Calculations on Mg substituting for Cu in T′-La2CuO4 (I4/mmm) (1 in 5) with PBEsol yield a ΔE_sub of -3.36 eV.